Calculations on CsAcCl4 (Fd-3m) with r²SCAN yield a volume per atom of 35 Å3/atom. Calculations on Hf3Cu4SiGe (P-6) with PET-MAD-S 1.6 (machine-learned potential) yield a volume per atom of 15 Å3/atom. With r²SCAN, we obtain for TiIrGe (Pnma) a volume per atom of 15 Å3/atom. With r²SCAN, we obtain for Ti2Te (C2/m) a volume per atom of 21 Å3/atom. With PBEsol, we obtain for Ba4SnGeO8 (Pm) a volume per atom of 18 Å3/atom. Calculations on Sn3Se3S (P21/m) with rVV10 yield a volume per atom of 28 Å3/atom. With rev-vdW-DF2, we obtain for Sn2ReWS6Se2 (Cm) a volume per atom of 21 Å3/atom. Calculations on Sr2Ni3 (Immm) with PET-OMat-S (machine-learned potential) yield a volume per atom of 21 Å3/atom.